First-principles data

formula; space group; system; theory; remark; result; observed
monoclinic Sb6Se4Te5; C2/m; -; r2SCAN+D3(BJ); -; calculated E_LUMO − E_HOMO 0.027 eV; -
cubic Sr2ZrGeO6; Fm-3m; In incorporated on the Ge sublattice, 1/4 substitution; DFT-r2SCAN; -; "unit-cell parameter a 8.025 angstrom; relative change in volume per atom 3.839 %"; -
monoclinic Nb2AsP; C2; Pb incorporated on the P sublattice (site 2 of 2), 1/9 substitution; DFT-r2SCAN; -; "unit-cell parameter a 4.855 angstrom; lattice parameter b 11.64 angstrom; c-axis lattice parameter 7.690 angstrom; mean dopant–neighbour distance over the 6 closest atoms 2.744 angstrom; relative change in volume per atom 2.062 %"; -
triclinic Y4AlGa3O12; P-1; -; DFT-PBEsol; -; average volume per atom 10.7 Å3/atom; -
triclinic TiMo2W3PtAl; P1; -; DFT-HSE06; -; ΔEf -0.16 eV per atom; -
U2MoWN8; I4/mmm; -; DFT-r2SCAN; -; "density of states within about 0.4 eV of the Fermi energy 0.442 states/eV per atom; maximum zone-centre phonon frequency ω_max of the modelled cell 737.5 cm-1"; -
orthorhombic BaLa3In2; Pmc21; Sn incorporated on the In sublattice (10-fold site), 1/8 substitution; WC; -; density of states within about 0.4 eV of the Fermi energy 1.117 states/eV per atom; -
orthorhombic MoCuAl2; Cmmm; neutral Mo antisite on the Cu site, 32-atom supercell; DFT-r2SCAN; -; density of states within about 0.4 eV of the Fermi energy 0.437 states/eV per atom; -
chalcopyrite zinc tin diarsenide; -; vanadium incorporated on the Zn sublattice, 1/8 substitution; DFT-r2SCAN; -; "unit-cell parameter a 5.889 angstrom; c-axis lattice parameter 11.76 angstrom; mean dopant–neighbour distance over the 4 closest atoms 2.477 angstrom; relative change in volume per atom 0.748 %"; -
Ge4SiC; I-4m2; neutral Si-on-Ge antisite (next to 2 Ge and 2 Si), 30-atom cell; DFT-HSE06; -; density of states within about 0.4 eV of the Fermi energy 0.022 states/eV per atom; -
hexagonal magnesia (11-20) surface; P63mc; film thickness 4.9 Å; HISS; -; VBM depth below vacuum 6.90 eV; MgO (Fm-3m): ionisation energy 6.7 eV (MIES)
tetragonal La4Co2PdAuC2; I4/mmm; -; DFT (LDA); doubtful: it includes the strain energy of another functional's geometry; ΔEf -0.39 eV per atom; -
rhombohedral CdAt2; R-3m; free-standing 2D crystal, 2 monolayers; rVV10; -; hole conductivity effective mass (directional harmonic mean) 0.473 m₀; -
NaY2AgSe4; P2/m; neutral Ag-on-Y antisite (site 1 of 2), 32-atom cell, from the pure elements; DFT-r2SCAN; -; ΔEf 6.17 eV; -
Y5CuGa4; P4/mmm; (101) surface, 10.2 Å film; r2SCAN+SOC; -; work function Φ 3.72 eV; -
triclinic SnTiO3; P-1; Bi incorporated on the Sn sublattice, 1/6 substitution; LDA+U; -; "total spin magnetic moment of the cell 1.002 μ_B; largest local spin magnetic moment μ_spin 0.833 μ_B"; -
monoclinic K2AgAuS2 (010) surface; C2/m; film thickness 9.5 Å; HISS; -; calculated bandgap energy 3.38 eV; -
trigonal SrLaCu2Sb2; P-3m1; K incorporated on the La sublattice, 1/4 substitution; r2SCAN+SOC; -; density of states within about 0.4 eV of the Fermi energy 0.325 states/eV per atom; -
orthorhombic HgZn3S4; Amm2; -; DFT-PBEsol; -; calculated bandgap energy 1.02 eV; -
In2SiS3; P-1; -; DFT-HSE06; doubtful: it includes the strain energy of another functional's geometry; ΔEf -0.53 eV per atom; -
GeGaSbSe; P3m1; sheet, 2 layers; rVV10; doubtful: the gap is so narrow that the bands may be inverted; hole conductivity effective mass (directional harmonic mean) 0.166 m₀; -
triclinic InSnSe3 (001) surface; P-1; film thickness 14.4 Å; DFT-r2SCAN; doubtful: it includes the strain energy of another functional's geometry; surface energy γ 0.34 J m-2; -
orthorhombic La2ScIr4Ga3; C222; Ba incorporated on the La sublattice, 1/6 substitution; r2SCAN+SOC; -; density of states within about 0.4 eV of the Fermi energy 0.514 states/eV per atom; -
Rb2LiRhBr6; P-3m1; (11-20) surface, 14.5 Å film; DFT-r2SCAN; -; surface energy γ 0.17 J m-2; -
orthorhombic Ag2HgSeI2; Cmc21; -; DFT-PBEsol; -; B0 27 GPa; -
rhombohedral RuIrNi2Al4 (11-20) surface; R-3m; film thickness 10.4 Å; DFT-r2SCAN; -; "mean distance to the closest neighbouring atom 2.486 angstrom; slab thickness between the outermost nuclei 8.542 angstrom; min. internuclear distance 2.410 angstrom"; -
hexagonal TaRu5 (10-10) surface; P-62m; film thickness 12.3 Å; MACE-MPA-0 (machine-learned potential); -; surface energy γ 2.83 J m-2; -
orthorhombic Zr4TaNb3N8; Amm2; -; SOGGA; -; density of states within about 0.4 eV of the Fermi energy 0.396 states/eV per atom; -
tetragonal Zr5GaCd2; I4/mcm; -; DFT-r2SCAN; -; calculated bandgap energy 0.00 eV; -
trigonal La3RhAl3Ge2; P31m; -; DFT-HSE06; -; density of states within about 0.4 eV of the Fermi energy 0.281 states/eV per atom; -
orthorhombic WAlO4 (100) surface; Cmmm; film thickness 6.3 Å; DFT-HSE06; doubtful: it includes the strain energy of another functional's geometry; surface energy γ 1.79 J m-2; -
Sr5Si4; C2/m; (010) surface, 4.8 Å film; DFT-r2SCAN; -; surface energy γ 0.70 J m-2; -